Simulation summary

Formula; Case; Theory; Remark; Result
a-HfO2 with a surface OH coverage of 6.7 per nm²; "reaction Hf(NMe2)4 → HfC8H24N4(H)* (in which the surface's O-H bond parts, with what it took from the surface in brackets; Hf(NMe2)4 = tetrakis(dimethylamido)hafnium) at a full inhibitor layer of isopropanol (bound by iPrOH + OH* → C3H7O* + H2O; 5.0 per nm²), 1.19 nm² periodic slab, gas held at 10 Pa"; transition-state theory on rev-vdW-DF2//r²SCAN+rVV10; "not checked against measurements; one patch of a glass that a learned potential made; with estimated vibrations"; "Arrhenius activation energy at 250 °C, relative to the adsorbed state 2.18 eV; decadic logarithm of the rate coefficient in s⁻¹ for reaction out of the adsorbed state at 250 °C -11.1; log10 of the forward turnover frequency in s⁻¹ at 250 °C, neglecting the reverse reaction -21.1"
W (110), bare; "WOCl4 adsorbed on a full inhibitor layer of aniline (bound by aniline → C6H6N* + ½ H2; 2.7 per nm²), less one molecule per cell,, 1.48 nm² periodic slab, gas held at 10 Pa"; transition-state theory on optB88-vdW//r²SCAN+rVV10; "not checked against measurements; with estimated vibrations"; log10 of the equilibrium fractional coverage by the intact molecule at 400 °C, ignoring reactions 0.0